{"compound": "Zr3Co3GeSi2", "space_group": "P-62m", "method": "r2SCAN", "density ρ [g/cm3]": 7.04, "energy relative to competing phases [meV/atom]": 51, "cohesive energy [eV/atom]": 5.66, "D(EF) [per eV per atom]": 0.36}
{"compound": "K3Rh2", "space_group": "P3", "method": "r2SCAN", "remark": "the magnetic order is undecided", "maximum local magnetic moment [μ_B]": 0.14, "magnetization [T]": 0.00, "abs(P(EF)) [%]": 0.00, "FM stabilisation energy against the most favourable competing order [meV per magnetic atom]": 0.0}